- (100) BaCoFeAs2 surface (space group I-4m2), film 3.9 angstroms in thickness: PBEsol (remark: doubtful) electron work function 4.34 eV